Relaxed structures from a DFT study of an As vacancy near the interface of Al2O3 on In0.5Ga0.5As(110)

They can include metastable forms and reference structures, such as a clean host or a free molecule. Learned potentials proposed many of the starting structures, and made any amorphous part.

A periodic cell (Al60As54Ga30H4In24O90), relaxed in r2SCAN:
262
Lattice="11.849 0 0 0 12.4576 0 0.4713 -0.3127 30.4117" pbc="T T T"
As 1.628 4.103 0.15
As 1.607 8.202 0.192
As 7.352 8.276 0.166
As 1.613 12.392 0.309
As 7.817 4.173 0.424
Ga 3.071 6.161 0.489
Ga 9.069 1.93 0.626
Ga 8.897 6.481 0.659
Ga 8.92 10.061 0.71
Ga 2.727 10.262 0.811
As 7.715 12.305 0.784
Ga 2.722 2.056 0.851
H 8.513 12.321 2.073
In 0.194 4.105 2.355
In 0.25 8.201 2.435
In 6.042 8.184 2.446
In 6.096 4.14 2.469
In 0.14 12.329 2.485
As 10.461 2.006 2.636
As 4.429 2.091 2.607
As 4.413 6.137 2.583
As 10.417 6.182 2.568
As 4.388 10.225 2.612
As 10.414 10.22 2.643
In 5.819 12.373 2.672
Ga 8.967 1.971 4.65
As 1.66 4.074 4.577
As 7.625 4.056 4.611
Ga 8.999 6.136 4.63
As 1.712 8.176 4.619
As 7.595 8.189 4.584
Ga 8.955 10.263 4.65
As 1.698 12.354 4.615
Ga 3.032 2.01 4.678
Ga 3.095 6.109 4.657
Ga 3.04 10.264 4.69
As 7.567 12.352 4.659
As 10.318 1.949 6.735
In 6.021 4.027 6.701
In 11.916 4.029 6.663
As 4.411 6.09 6.742
As 10.321 6.104 6.721
In 6.008 8.166 6.68
In 11.916 8.178 6.656
As 4.418 10.254 6.734
As 10.321 10.262 6.705
In 11.923 12.34 6.67
As 4.395 1.966 6.751
In 5.997 12.348 6.758
Ga 8.959 1.937 8.827
Ga 2.999 1.951 8.808
As 1.626 4.015 8.785
As 7.595 4.005 8.808
Ga 3.01 6.083 8.782
Ga 8.956 6.085 8.798
As 1.643 8.162 8.754
As 7.594 8.158 8.774
Ga 3.016 10.234 8.772
Ga 8.95 10.242 8.765
As 1.653 12.317 8.763
As 7.591 12.324 8.831
As 4.388 6.053 10.835
In 5.984 8.126 10.847
In 11.891 8.146 10.832
As 4.408 10.212 10.811
As 10.277 10.224 10.839
In 11.888 12.3 10.825
As 4.354 1.928 10.892
As 10.283 1.918 10.944
In 5.981 3.976 10.881
In 11.895 3.987 10.889
As 10.289 6.059 10.896
In 5.955 12.324 10.884
Ga 8.818 10.24 12.844
Ga 3.042 6.048 12.896
Ga 8.871 6.025 12.947
As 1.676 8.121 12.879
Ga 3.09 10.171 12.884
As 1.723 12.251 12.851
Ga 3.022 1.911 12.991
Ga 8.885 1.897 13.032
As 1.664 3.983 12.969
As 7.487 3.961 13.036
As 7.524 8.105 12.966
As 7.471 12.32 13.012
In 11.819 12.241 14.747
In 11.786 8.144 14.832
As 10.206 10.193 14.822
As 4.461 10.192 14.946
In 11.92 4.011 15.045
As 4.278 6.026 15.034
As 10.261 6.023 14.986
As 10.383 1.905 15.077
In 5.958 8.052 15.094
As 4.303 1.873 15.164
In 5.913 3.953 15.187
In 6.086 -0.149 15.288
Ga 2.831 9.875 16.729
Ga 2.548 6.353 16.785
Ga 8.884 10.136 16.918
As 1.635 12.109 16.853
Ga 2.683 2.037 17.044
As 7.835 3.696 17.046
Ga 8.903 5.912 17.059
As 1.075 8.225 17.096
As 7.538 7.975 17.222
Ga 9.457 1.447 17.366
As 1.291 4.157 17.38
As 7.649 12.233 17.401
H 3.639 9.664 18.099
O 10.424 9.949 18.169
H 7.012 3.889 18.31
Al 11.595 11.259 18.288
O 3.508 6.699 18.356
O 10.696 0.266 18.593
O 3.416 1.507 18.803
O 9.85 5.473 18.92
O 10.463 2.673 19.017
Al 11.145 4.277 19.121
Al 2.26 0.154 19.25
O 4.67 4.299 19.236
Al 3.939 8.007 19.47
O 5.306 9.15 19.59
O 8.105 10.009 19.593
O 0.897 11.202 19.631
Al 3.325 5.476 19.69
Al 7.136 8.556 19.659
Al 9.862 9.304 19.749
Al 11.252 1.347 19.857
O 8.879 7.816 19.899
Al 3.95 2.78 19.952
O 6.331 11.698 20.077
O 1.179 1.274 20.231
O 5.937 2.431 20.232
O 3.329 11.42 20.216
O 2.537 3.894 20.309
Al 6.089 4.191 20.288
Al 8.938 6.165 20.296
O 2.461 8.632 20.332
O 1.607 6.106 20.361
Al 4.97 10.709 20.379
O 7.254 5.54 20.485
O 4.444 6.681 20.569
Al 1.995 10.283 20.583
Al 6.41 0.839 20.698
O 11.428 8.668 20.662
Al 8.209 11.275 20.77
O 11.49 4.331 20.906
Al 1.027 7.633 20.933
O 10.013 10.771 20.88
O 8.162 0.66 20.996
O 6.743 8.039 21.422
Al 1.435 4.651 21.5
O 10.766 1.215 21.598
O 3.636 2.114 21.636
Al 5.879 6.44 21.59
Al 1.925 1.864 21.751
O 5.383 4.572 21.892
O 9.753 6.087 21.929
Al 11.214 10.063 21.967
O 5.474 0.566 22.12
O 5.024 10.32 22.143
Al 9.11 1.51 22.163
O 1.247 10.095 22.165
Al 10.333 4.418 22.271
O 7.749 10.596 22.404
O 8.925 3.259 22.535
O 1.146 3.15 22.602
Al 6.483 9.342 22.576
O 0.592 7.135 22.682
O 2.528 5.377 22.8
O 1.508 0.541 22.927
Al 11.575 0.502 23.038
Al 4.897 2.099 22.97
Al 10.661 7.272 23.014
O 5.183 6.643 23.19
O 10.489 8.99 23.201
Al 4.261 5.085 23.311
O 11.099 11.349 23.326
Al 4.864 11.76 23.263
O 8.973 0.558 23.655
Al 2.014 9.756 23.723
O 11.227 4.521 23.753
O 2.903 8.246 23.819
O 6.56 2.152 23.88
Al 1.971 6.663 23.926
Al 8.014 11.489 23.937
O 4.158 0.838 24.111
Al 7.759 3.449 24.054
O 4.327 3.491 24.064
O 3.246 10.999 24.138
O 6.145 8.81 24.197
O 11.229 1.634 24.332
Al 0.541 3.051 24.33
O 6.329 11.827 24.274
Al 4.534 7.705 24.421
Al 2.429 0.595 24.466
O 7.127 4.911 24.594
Al 10.774 10.136 24.609
O 10.189 6.82 24.651
O 3.591 6.103 24.924
O 0.754 9.773 24.929
O 2.117 2.26 25.005
O 8.915 10.395 24.965
Al 6.194 0.904 25.212
Al 9.582 1.36 25.204
O 8.936 3.018 25.317
Al 11.292 5.427 25.298
O 0.944 6.489 25.43
Al 3.738 2.84 25.586
O 12.139 3.905 25.884
Al 6.577 8.579 25.91
O 2.107 -0.149 26.042
O 7.841 0.612 25.95
Al 3.336 11.038 25.979
O 7.568 7.101 26.091
O 4.853 8.213 26.148
Al 6.93 5.386 26.24
Al 9.32 7.11 26.172
O 5.088 1.844 26.318
O 10.814 10.354 26.392
O 4.923 11.376 26.372
Al 3.823 5.662 26.638
O 3.041 4.036 26.757
O 10.24 5.719 26.784
Al 0.692 9.991 26.788
Al 9.023 10.157 26.79
O 10.173 1.5 26.86
O 2.545 9.732 26.862
O 7.186 9.87 26.944
O 5.429 5.438 26.994
Al 9.059 3.119 27.133
Al 1.24 6.882 27.177
Al 1.371 3.725 27.277
O 9.488 8.434 27.318
O 7.79 4.367 27.448
O 2.959 7.002 27.477
Al 3.79 8.612 27.549
O 12.188 8.33 27.619
Al 7.972 0.406 27.719
Al 5.79 10.749 27.735
Al 1.806 0.385 27.79
O 0.989 2.03 27.835
O 0.791 5.332 27.976
O 0.537 11.524 27.96
O 9.124 11.536 27.973
Al 5.01 1.25 28.066
O 6.335 -0.074 28.273
O 3.425 0.644 28.274
Al 11.132 1.917 28.255
O 8.108 2.056 28.257
O 10.45 3.568 28.335
Al 10.903 5.269 28.367
Al 10.702 8.305 28.645
O 4.801 9.577 28.563
Al 6.997 3.38 28.808
Al 10.766 11.536 28.789
O 5.483 2.624 28.987
O 10.539 6.654 29.381
O 10.719 0.766 29.512
O 10.606 9.87 29.51
H 4.619 5.853 29.758

A periodic cell (Al120As107Ga60H8In48O180, charge +3), relaxed in HSE06:
523
Lattice="11.849 12.4576 0 -11.849 12.4576 0 0.4713 -0.3127 30.4117" pbc="T T T"
As 1.679 4.117 0.162
As 1.672 8.214 0.199
As -4.48 8.256 0.195
As 7.387 8.257 0.216
As 1.673 16.573 0.172
As -10.197 12.419 0.332
As 1.666 12.42 0.319
As 1.63 20.664 0.257
As -4.014 16.589 0.444
As 7.828 16.594 0.433
Ga 3.135 6.169 0.504
Ga 3.115 18.632 0.522
Ga -2.935 6.452 0.668
Ga -2.892 10.022 0.73
Ga -2.754 14.358 0.652
Ga 9.096 14.368 0.654
Ga -2.926 18.906 0.69
Ga 8.974 10.022 0.753
Ga 2.765 10.281 0.849
As -4.08 12.271 0.846
Ga -9.117 10.278 0.882
As 7.784 12.274 0.855
Ga -9.072 14.538 0.897
Ga 2.781 14.537 0.896
H -3.254 12.287 2.118
H 8.613 12.297 2.127
In 0.256 4.112 2.366
In 0.307 8.198 2.437
In 0.252 16.562 2.379
In -5.766 8.188 2.483
In 6.096 8.188 2.5
In -11.652 12.343 2.517
In 0.199 12.336 2.497
In -5.694 16.596 2.519
In 6.144 16.6 2.509
In 0.303 20.65 2.519
As -1.329 2.016 2.643
As 4.482 6.139 2.6
As -1.378 6.18 2.558
As -1.366 10.219 2.639
As 4.447 10.233 2.642
As -7.352 14.547 2.645
As -1.33 14.464 2.641
As 4.5 14.545 2.643
As -1.378 18.63 2.594
As 4.467 18.6 2.613
As -7.42 10.228 2.658
In -5.98 12.364 2.711
In 5.885 12.367 2.719
As -1.362 22.68 2.677
As 1.73 4.077 4.587
Ga -2.778 6.146 4.631
As -4.183 8.202 4.593
As 1.776 8.178 4.621
As 7.671 8.2 4.624
As -10.087 12.36 4.648
As 1.762 12.358 4.63
As -4.146 16.522 4.643
As 1.73 16.533 4.598
As 7.695 16.524 4.628
Ga 3.163 6.111 4.668
Ga -8.751 10.263 4.743
Ga -2.818 10.272 4.654
Ga 3.104 10.265 4.717
Ga 9.035 10.268 4.689
As -4.217 12.355 4.681
As 7.644 12.356 4.698
Ga -2.811 14.429 4.661
Ga 9.038 14.436 4.662
Ga -8.745 14.472 4.709
Ga 3.103 14.465 4.706
Ga -2.773 18.602 4.668
Ga 3.157 18.569 4.69
As 1.763 20.634 4.72
As -1.437 1.959 6.74
In 0.155 4.041 6.672
As -1.433 6.115 6.715
As 4.503 6.104 6.745
In -5.752 8.181 6.691
In 0.151 8.193 6.661
In 6.088 8.182 6.71
As -1.432 10.28 6.703
In -11.685 12.354 6.71
In 0.164 12.353 6.695
As -1.437 14.421 6.735
In -5.739 16.5 6.728
In 0.157 16.495 6.684
In 6.1 16.498 6.715
As -7.348 10.258 6.778
As 4.503 10.267 6.764
In 6.085 12.35 6.794
In -5.768 12.353 6.787
As -7.357 14.435 6.775
As 4.492 14.43 6.772
As -1.431 18.574 6.769
As 4.499 18.569 6.761
In 0.166 20.641 6.804
As -1.423 22.728 6.755
As 1.727 4.027 8.786
Ga -2.786 6.094 8.788
Ga 3.103 6.104 8.772
As -4.135 8.177 8.759
As 1.736 8.18 8.754
As 7.684 8.177 8.815
Ga -8.724 10.249 8.83
Ga 9.041 10.249 8.793
Ga -2.789 10.268 8.763
Ga 3.103 10.253 8.797
As -10.088 12.328 8.798
As 1.742 12.334 8.794
As -4.149 12.351 8.838
Ga -8.743 14.425 8.828
Ga -2.781 14.42 8.82
Ga 3.11 14.405 8.828
Ga 9.063 14.399 8.821
As -4.16 16.485 8.836
As 1.739 16.482 8.794
As 7.698 16.469 8.803
Ga 3.113 18.548 8.802
Ga -2.794 18.563 8.839
As 7.688 12.33 8.876
As 1.74 20.633 8.953
As 4.489 6.079 10.83
In -5.705 8.152 10.835
In 0.146 8.175 10.824
As -7.264 10.25 10.824
As -1.445 10.26 10.831
As 4.554 18.539 10.807
As -1.433 1.915 10.924
In 0.16 3.998 10.881
As -1.43 6.074 10.876
In 6.052 8.17 10.854
As 4.478 10.246 10.874
In -11.645 12.337 10.883
In 0.158 12.333 10.872
In 6.069 12.315 10.93
In -5.745 12.378 10.902
As -7.391 14.397 10.925
As -1.432 14.417 10.918
As 4.473 14.388 10.925
In 6.101 16.426 10.868
In -5.774 16.461 10.897
In 0.178 16.47 10.889
As -1.403 22.701 10.895
As -1.45 18.532 10.967
In 0.157 20.59 11.083
Ga 8.825 10.225 12.71
Ga -2.881 10.288 12.835
Ga -2.831 6.019 12.919
Ga 3.119 6.077 12.863
As -4.148 8.129 12.929
As 1.752 8.152 12.889
Ga 3.134 10.226 12.94
Ga -8.475 10.277 12.933
As -10.012 12.228 12.947
Ga 3.286 18.478 12.879
As 1.771 3.987 12.957
As 7.607 8.127 13.017
As 1.77 12.302 12.951
As -4.209 12.382 13.009
Ga 9.042 14.342 12.993
Ga -8.7 14.387 13.042
Ga -2.809 14.414 12.99
Ga 3.125 14.382 13.012
As 7.658 16.4 12.978
As -4.245 16.459 13.036
As 1.805 16.502 12.957
Ga -2.872 18.501 13
As 7.61 12.303 13.101
As 2.004 20.646 13.172
In -0.022 8.135 14.802
As -1.531 10.244 14.836
In 0.047 12.32 14.905
As 4.597 18.476 14.949
In -0.866 21.467 14.882
In 0.09 24.528 14.879
As -1.33 1.777 15.02
In 0.211 3.926 15.042
As -1.465 5.955 14.972
As 4.372 6.066 14.978
In -5.69 8.118 15.031
As -7.044 10.342 14.963
As -1.348 14.514 15.017
In 0.182 16.631 14.998
As -1.457 18.784 15.019
In 5.954 8.125 15.074
As 4.463 10.237 15.056
As 4.471 14.382 15.141
In 6.14 16.362 15.117
As -7.35 14.38 15.165
In -5.825 16.486 15.155
In 6.118 12.312 15.318
In -5.481 12.472 15.324
As 1.587 20.709 15.606
Ga -8.855 10.096 16.516
Ga 2.697 18.595 16.465
Ga 2.566 6.321 16.655
Ga 2.73 9.931 16.788
Ga -2.854 10.253 16.909
As -10.108 12.2 16.915
As 1.674 12.223 16.969
Ga 2.849 14.383 17.012
Ga -8.989 14.454 17.018
As 7.984 16.198 17.015
As -3.91 16.252 17.005
Ga -2.83 18.44 17.049
Ga -2.804 5.966 17.058
As 1.066 8.169 17.081
As -4.197 8.036 17.177
As 7.481 7.957 17.236
As 1.494 4.143 17.317
As 1.479 16.605 17.277
As -3.958 12.429 17.447
As 7.744 12.516 17.384
Ga -2.162 14.195 17.364
Ga 9.685 14.18 17.361
Ga 8.486 10.243 17.481
H -8.619 9.362 17.985
H 3.482 9.499 18.221
O 3.293 19.139 18.192
O 3.547 6.659 18.255
O -1.48 10.021 18.292
H 7.163 16.227 18.29
H -4.683 16.436 18.296
O -1.546 22.433 18.269
O -1.016 2.842 18.488
O -1.009 15.341 18.501
O -1.895 5.547 18.874
O -8.458 13.93 18.892
O 3.383 13.934 18.897
O -1.893 18.06 18.886
O -1.321 12.996 18.995
O 10.494 12.961 18.954
O -6.877 16.574 19.12
O 4.901 16.586 19.06
Al -0.51 4.467 19.157
Al 10.976 11.349 19.182
Al -0.854 11.379 19.219
Al -0.529 16.955 19.176
Al -9.732 12.599 19.294
Al 2.098 12.613 19.324
Al 3.697 17.82 19.309
Al 3.781 20.453 19.296
Al 3.815 5.376 19.404
Al 3.837 8.004 19.38
O -6.687 9.123 19.47
Al -4.818 8.499 19.578
O 5.243 9.111 19.596
O 8.054 9.938 19.578
Al 7.017 8.466 19.677
Al -2.107 9.143 19.723
O -3.797 9.921 19.651
O 0.773 23.639 19.72
O 0.794 11.215 19.775
Al -2.066 21.57 19.768
O -3.088 7.708 19.878
O -3.095 20.186 19.942
Al -0.675 1.837 19.973
Al -0.667 14.323 19.993
Al -7.846 15.201 19.979
Al 3.976 15.211 19.971
O -5.587 11.617 20.061
O 6.279 11.611 20.085
O 2.782 4.161 20.215
O -8.641 11.256 20.155
O 3.222 11.277 20.21
O 2.73 16.604 20.198
O 2.218 20.84 20.227
O 1.107 1.356 20.262
Al -2.89 6.07 20.254
O 2.261 8.377 20.293
O 1.111 13.853 20.287
Al 6.179 16.55 20.306
Al -2.878 18.534 20.29
O 4.491 19.096 20.282
O 0.664 5.702 20.385
O 4.541 6.655 20.416
Al -6.973 10.636 20.35
Al 4.878 10.65 20.398
O -5.93 14.807 20.425
O 5.899 14.822 20.371
Al -5.629 16.528 20.389
O 0.657 18.176 20.381
O -4.556 5.446 20.457
Al 1.894 10.11 20.533
O -4.524 17.897 20.522
Al 1.88 22.568 20.512
O -0.543 21.027 20.645
O -0.569 8.576 20.658
O 10.059 10.749 20.74
O -0.925 3.608 20.763
O -1.78 10.782 20.754
Al -3.768 11.234 20.751
Al 8.056 11.24 20.757
Al -5.547 13.179 20.771
Al 6.297 13.203 20.751
O -0.927 16.101 20.783
Al 0.771 7.412 20.863
Al 0.786 19.865 20.905
O -3.815 13.02 21.107
O 8.035 13.031 21.085
O -5.204 8.009 21.323
O 6.706 7.997 21.428
Al 1.653 4.649 21.486
Al 1.627 17.096 21.488
Al 5.818 18.871 21.473
Al 5.871 6.398 21.576
O 10.652 13.634 21.651
O -1.195 13.67 21.679
O -8.317 14.639 21.652
O 3.532 14.656 21.656
Al 1.849 1.811 21.793
Al 1.851 14.278 21.819
O 5.339 17.062 21.793
O -2.053 5.956 21.864
O -6.467 17.05 21.866
O -2.044 18.42 21.894
Al -0.661 9.977 21.967
Al -0.653 22.436 21.974
O -6.887 10.209 22.101
O 4.972 10.221 22.143
O -6.645 12.888 22.062
O 5.212 12.903 22.053
O 1.205 22.435 22.135
O 1.201 9.98 22.151
Al -2.849 13.893 22.239
Al 9.004 13.898 22.223
Al -1.658 4.234 22.251
Al -1.669 16.688 22.282
O -4.104 10.508 22.376
O 7.753 10.508 22.374
O 1.131 3.23 22.501
Al -5.401 9.276 22.529
O 1.122 15.692 22.524
Al 6.445 9.287 22.593
O -3.123 15.623 22.623
O 8.737 15.624 22.607
O 2.606 5.479 22.706
O 0.556 7.089 22.676
O 2.589 17.94 22.688
O 0.554 19.551 22.696
Al -1.228 7.178 22.991
Al 11.454 12.904 23.049
O -10.447 12.984 22.952
O 1.403 12.988 22.965
Al -7.05 14.448 22.991
Al 4.801 14.46 22.984
Al -1.228 19.628 23.027
Al -0.395 12.906 23.059
O 5.113 19.124 23.06
O 5.152 6.65 23.15
O -1.422 8.906 23.17
Al -7.105 11.631 23.241
O -1.425 21.361 23.16
Al 4.302 5.072 23.332
O -0.81 11.265 23.285
O 11.04 11.261 23.277
Al 4.741 11.653 23.253
Al 4.298 17.533 23.281
O -0.718 4.421 23.712
Al 1.957 9.701 23.726
O -2.914 12.913 23.709
O 8.943 12.918 23.692
O -0.726 16.88 23.739
Al 1.96 22.153 23.719
O 2.873 8.215 23.84
O 2.868 20.667 23.817
Al 1.946 6.656 23.904
Al -3.9 11.405 23.939
Al 7.957 11.418 23.948
O -5.42 14.437 23.877
O 6.436 14.45 23.864
Al 1.956 19.104 23.914
O -7.584 15.904 24.02
O 4.269 15.918 24.003
O -8.649 10.921 24.13
O 3.19 10.942 24.141
O -7.781 13.215 24.147
O 4.075 13.228 24.141
Al -4.279 15.769 24.129
Al 7.579 15.783 24.107
O -5.706 8.731 24.151
O 6.132 8.752 24.208
O -5.599 11.71 24.171
O 6.258 11.726 24.166
O -0.686 1.598 24.338
Al 0.458 3.029 24.288
Al 0.455 15.478 24.309
Al 4.505 7.678 24.414
O -0.686 14.05 24.359
Al 4.516 20.14 24.361
Al 2.335 13.045 24.492
Al -9.52 13.057 24.482
O -1.73 6.737 24.611
Al -1.136 10.065 24.591
O 6.895 17.234 24.635
O -1.723 19.205 24.646
Al -1.138 22.518 24.59
O -4.949 17.225 24.66
O 2.052 2.274 24.939
O 3.587 6.049 24.901
O 0.686 9.716 24.911
O -2.985 10.298 24.939
O 8.867 10.303 24.942
O 2.06 14.727 24.943
O 3.603 18.511 24.872
O 0.683 22.169 24.898
Al -2.363 13.757 25.232
Al 9.492 13.769 25.216
Al -0.618 5.368 25.256
Al -5.864 13.13 25.279
Al 6 13.151 25.268
O 8.804 15.404 25.34
Al -0.613 17.821 25.283
O 0.897 6.43 25.379
O -3.047 15.394 25.357
O 0.908 18.88 25.39
Al 3.693 15.289 25.548
Al -8.161 15.282 25.563
O 0.234 3.869 25.846
Al -5.301 8.521 25.876
Al 6.543 8.51 25.923
O 7.724 12.947 25.935
O 0.241 16.322 25.865
Al -8.531 11.072 25.972
Al 3.318 11.069 25.987
O -9.81 12.291 26.028
O 2.046 12.294 26.046
O -4.139 12.945 25.951
O -4.328 7.029 26.051
Al -2.581 7.055 26.144
O -7.04 8.204 26.08
O 4.808 8.188 26.13
O -4.328 19.478 26.086
Al -2.58 19.507 26.18
O -6.917 11.513 26.282
O 4.936 11.503 26.28
O -6.853 14.285 26.326
O 5.006 14.294 26.314
Al -5.01 17.779 26.295
Al 6.84 17.79 26.272
O -1.085 10.344 26.365
O -1.081 22.789 26.361
Al 3.77 5.641 26.637
Al 3.778 18.105 26.612
O 2.982 4.015 26.723
O -1.656 5.673 26.748
O 2.99 16.481 26.711
O 2.514 9.744 26.82
Al 0.644 9.976 26.768
Al -2.872 10.121 26.77
Al 8.983 10.118 26.779
O -1.649 18.127 26.772
O 2.515 22.202 26.802
Al 0.647 22.428 26.764
O -4.72 9.84 26.888
O 7.137 9.84 26.911
O -1.765 13.896 26.874
O 10.083 13.9 26.859
O 5.358 5.46 27.072
Al 1.172 6.845 27.133
Al 8.977 15.536 27.144
O 5.364 17.938 27.056
Al 1.18 19.3 27.145
Al 1.314 3.694 27.241
Al -2.871 15.525 27.161
O -2.408 8.393 27.27
Al 1.329 16.149 27.254
O -2.401 20.852 27.295
O 2.888 6.992 27.425
O 2.898 19.454 27.411
Al 3.725 8.596 27.514
O -4.13 16.776 27.491
O 7.718 16.785 27.47
Al 3.737 21.052 27.473
O 0.294 8.302 27.577
O 0.303 20.759 27.586
Al -6.093 10.757 27.661
Al 5.758 10.765 27.669
Al -3.936 12.816 27.718
Al 7.927 12.822 27.706
O 0.936 2.001 27.808
Al -10.101 12.804 27.809
Al 1.757 12.8 27.829
O 0.946 14.457 27.822
O 0.738 5.293 27.937
O -2.784 11.484 27.969
O 0.492 11.484 27.958
O 9.078 11.489 27.966
O 0.75 17.749 27.951
O 0.491 23.941 27.952
Al -6.902 13.685 28.075
Al 4.958 13.694 28.066
Al -0.773 1.879 28.227
O -8.466 13.013 28.237
O 3.399 13.017 28.235
Al -0.765 14.331 28.236
O -1.452 3.53 28.297
Al -0.997 5.231 28.334
O -5.574 12.353 28.28
O 6.287 12.364 28.268
O -3.806 14.458 28.274
O 8.043 14.468 28.255
O -1.447 15.981 28.313
O -7.11 9.601 28.435
Al -0.986 17.682 28.356
O 4.739 9.616 28.456
Al -1.195 8.271 28.607
Al -1.182 20.728 28.629
Al -1.136 11.496 28.776
Al 10.72 11.499 28.787
Al 6.954 15.791 28.847
Al -4.898 15.78 28.864
O -6.419 15.034 29.02
O 5.432 15.049 29.006
O -1.341 6.622 29.338
O -1.327 19.077 29.356
O -1.275 9.826 29.479
O -1.154 13.182 29.495
O 10.694 13.19 29.491
O -1.264 22.289 29.495
H 4.687 5.861 29.772
H 4.661 18.343 29.785
